First-principles data

Within r2SCAN meta-GGA, Ba3O8Pb5 (space group I4mm) (remark: doubtful: it includes the strain energy of another functional's geometry) is found to have an energy of mixing ΔE_mix (reference states: PbO and BaO, both in space group P4/nmm) of 2.473 meV/atom.